DFT results

At the ωB97M-V//ωB97X-D3(BJ) level, dissociative electron ionisation of an isolated SiF2BrI molecule into SiFBrI⁺, atomic fluorine and 2 outgoing electrons (remark: not checked against measurements) shows a thermodynamic energy threshold E_thr at 0 K of 14.22 eV.

According to ωB97M-V//ωB97X-D3(BJ), the gas-phase ion-pair formation e⁻ + InH3(NCMe) → InH3⁻ + MeCN⁺ + e⁻ (NCMe: acetonitrile) (remark: not checked against measurements) has a thermodynamic energy threshold E_thr at 0 K of 11.88 eV.

According to CCSD(T)//ωB97X-D3(BJ), the gas-phase dissociative electron attachment e⁻ + SiF2(OH)2 → SiF(OH)2⁻ + F (remark: not checked against measurements) has a thermodynamic energy threshold E_thr at 0 K of 5.45 eV.

According to B2GP-PLYP-D3(BJ)//ωB97X-D3(BJ), the gas-phase dissociative electron attachment e⁻ + InH2(SiMe3) → InH2⁻ + SiMe3 (remark: not checked against measurements) has a thermodynamic energy threshold E_thr at 0 K of 1.39 eV.